## LaNiCu2 (#160), neutral Cu vacancy (V_Cu) (6-fold site), 32-atom cell, from the pure elements
MACE-MPA-0 (machine-learned potential) results
energy of formation: 1.32 eV

## ordered W0.5Mo0.5Se1.5Te0.5 (#25), neutral W vacancy (V_W) (next to 4 Se and 2 Te), 24-atom cell, from the pure elements
HSE06 results
remark: doubtful: it includes the strain energy of another functional's geometry
energy of formation: 4.40 eV

## CdZrF6 (#225), neutral interstitial F (F_i), 32-atom cell, from the pure elements
vdW-DF results
remark: doubtful: it includes the strain energy of another functional's geometry
energy of formation: 0.69 eV

## La2Au3Ga5 (#115), neutral Ga vacancy (V_Ga) (site 2 of 4), 30-atom cell, from the pure elements
r²SCAN+D3(BJ) results
remark: doubtful: it includes the strain energy of another functional's geometry
energy of formation: 0.97 eV

## ordered Nb2BSn0.5Ge0.5 (#187), neutral O interstitial (O_i), 32-atom cell, from the pure elements
PBEsol results
energy of formation: -1.34 eV

## MnIr3 (#139), neutral Ir on the Mn site (Ir_Mn), 32-atom cell, Ir-rich
PBEsol results
energy of formation: 0.12 eV

## Zr2Pd3Te10 (P-1), neutral Te vacancy (site 5 of 5), 30-atom cell, from the pure elements
r²SCAN+D3(BJ) results
remark: doubtful: it includes the strain energy of another functional's geometry
energy of formation: 1.35 eV

## Sr3GeO5 (#215), neutral Sr vacancy (V_Sr), 36-atom cell, from the pure elements
MACE-MPA-0+D3(BJ) (machine-learned potential) results
energy of formation: 6.41 eV

## Pd3Au13 (#38), neutral Au vacancy (V_Au) (site 3 of 7), 32-atom cell, Pd-rich
PBEsol results
energy of formation: 0.94 eV

## ordered Cd0.4Hg0.6S0.2Te0.8 (#8), neutral Hg vacancy (V_Hg) (site 3 of 3), 30-atom cell, from the pure elements
HSE06 results
remark: doubtful: it includes the strain energy of another functional's geometry
energy of formation: 2.17 eV

## CdZnIn4O8 (C2/m), neutral Zn interstitial, 28-atom cell, from the pure elements
HSE06 results
remark: doubtful: it includes the strain energy of another functional's geometry
energy of formation: 2.53 eV

## Ga3As2Sb (#115), neutral Sb on the As site (Sb_As) (site 3 of 3), 24-atom cell, from the pure elements
SOGGA results
energy of formation: 0.51 eV

## Hf2WIrO8 (Cmmm), neutral W-on-Hf antisite, 24-atom cell, from the pure elements
r²SCAN+D3(BJ) results
energy of formation: 5.62 eV

## Cs2ThBr5I (#107), neutral interstitial I (I_i), 36-atom cell, from the pure elements
MACE-MPA-0 (machine-learned potential) results
energy of formation: 0.68 eV

## Ca2Cu3ZnGe4 (P-4m2), neutral Cu vacancy (4-fold site), 30-atom cell, from the pure elements
r²SCAN+SOC results
remark: doubtful: it includes the strain energy of another functional's geometry
energy of formation: 1.12 eV

## In8P3As4Sb (R3m), neutral In vacancy (site 8 of 8), 48-atom cell, from the pure elements
LDA results
remark: doubtful: it includes the strain energy of another functional's geometry
energy of formation: 4.30 eV

## Hf4IrZn3 (#47), neutral Ir on the Hf site (Ir_Hf) (next to 8 Zn), 32-atom cell, from the pure elements
SCAN+rVV10 results
remark: doubtful: it includes the strain energy of another functional's geometry
energy of formation: 1.14 eV

## ZrCuSn (#157), neutral Sn on the Zr site (Sn_Zr), 27-atom cell, from the pure elements
PET-MAD-S 1.6 (machine-learned potential) results
energy of formation: 1.87 eV

## Ba3Sr3Ca8 (#2), neutral Ba vacancy (V_Ba) (next to 2 Ba, 6 Ca and 4 Sr), 28-atom cell, from the pure elements
r2SCAN results
energy of formation: 1.03 eV

## Ba2SrAg2 (#127), neutral Ag vacancy (V_Ag), 30-atom cell, from the pure elements
optB88-vdW results
remark: doubtful: it includes the strain energy of another functional's geometry
energy of formation: 0.96 eV

## Ag2SnSbTe4 (#10), neutral Sn vacancy (V_Sn), 32-atom cell, from the pure elements
PET-OMat-S (machine-learned potential) results
energy of formation: 0.96 eV

## Zr2NbPd (P4/mmm), neutral Nb-on-Pd antisite, 32-atom cell, from the pure elements
PBEsol results
energy of formation: 1.94 eV

## Sc2Zn2Sn (#127), neutral Sc on the Zn site (Sc_Zn), 30-atom cell, from the pure elements
PBEsol results
energy of formation: 1.69 eV

## Sr2MgPd3Ge4 (#115), neutral Ge vacancy (V_Ge) (site 1 of 3), 30-atom cell, from the pure elements
BEEF-vdW results
remark: doubtful: it includes the strain energy of another functional's geometry
energy of formation: 0.63 eV